When B2 Cr3 Fe1 in Fmm2 is calculated with DFT (r2SCAN), the spontaneous magnetization is 0.27 T and the electron spin polarisation at εF is -29 %.
When Br8 Pa1 Pb2 in C2/m is calculated with r²SCAN+rVV10, the spontaneous magnetization is 0.030 T.
When Br6 Cs1 Mn2 in C2/m is calculated with r²SCAN+U+rVV10, the spontaneous magnetization is 0.33 T.
We ran r²SCAN+rVV10 on Eu1 I4 Sn1 in P2/m and found that its spontaneous magnetization is 0.32 T.
When Sr3RhRu2O9 in P-3m1 is calculated with DFT (r2SCAN), the spontaneous magnetization is 0.37 T and the electron spin polarisation at εF is -43 %.
We ran DFT (r2SCAN) on Br2 C1 Ca1 Eu1 N2 in Cm and found that its spontaneous magnetization is 0.55 T.
We ran r²SCAN+rVV10 on C10H10CoN4O4 in P2_1/c and found that its spontaneous magnetization is 0.14 T.
We ran DFT (r2SCAN) on Al1 Ni1 Pt1 Rh1 in I-4m2 and found that its spontaneous magnetization is 0.32 T and its electron spin polarisation at εF is -51 %.
When Co7Ir in Fm-3m is calculated with DFT (r2SCAN), the spontaneous magnetization is 1.80 T and the electron spin polarisation at εF is -50 %.
We ran r²SCAN+U on Mn2 Ni1 O6 Sn1 in P1 and found that its spontaneous magnetization is 0.65 T.
When Ga1 Ni2 Pt6 in P4_2/mnm is calculated with DFT (r2SCAN), the spontaneous magnetization is 0.22 T and the electron spin polarisation at εF is -30 %.
We ran r²SCAN+rVV10 on Ag2 As2 Ba1 Eu1 in P-3m1 and found that its spontaneous magnetization is 0.54 T and its electron spin polarisation at εF is 95 %.
We ran r²SCAN+rVV10 on C32H26CoF6N2O6 in P-1 and found that its spontaneous magnetization is 0.049 T.
We ran DFT (r2SCAN) on Co1 Fe3 V1 in P2_1/m and found that its spontaneous magnetization is 1.58 T and its electron spin polarisation at εF is -3 %.
When GdPtP in P-6m2 is calculated with DFT (r2SCAN), the spontaneous magnetization is 1.45 T and the electron spin polarisation at εF is 16 %.
We ran r²SCAN+rVV10 on Br12 Cs4 Na1 Pu3 in Im-3m and found that its spontaneous magnetization is 0.26 T and its electron spin polarisation at εF is 100 %.